copper (Fm-3m), Co solute atom at the (111) surface, Co_Cu substitution in the A-step edge row, unreconstructed (557) vicinal with 12.4 Å wide terraces, 1 Co per 7.6 Å of step; DFT-PBEsol (remark: converged only to about 0.04 eV); work function change relative to the clean surface: 0.06 eV